Computed values

At the transition-state theory on rev-vdW-DF2//r2SCAN+rVV10 level, butanal adsorbed on amorphous SiO2 film surface with an areal OH density of 4.1/nm² (lateral cell area: 1.45 nm²) (remark: not checked against measurements; one patch of a glass that a learned potential made; the slab has a lower form) shows an E_a(molecular desorption, 250 °C) in the Arrhenius rate law of 1.03 eV, a decadic logarithm of the molecular desorption rate constant in s⁻¹ at 150 °C of 5.7, a decadic logarithm of the molecular desorption rate constant in s⁻¹ at 250 °C of 8.1, a decadic logarithm of the molecular desorption rate constant in s⁻¹ at 350 °C of 9.6 and a decadic logarithm of the molecular desorption rate constant in s⁻¹ at 450 °C of 10.8.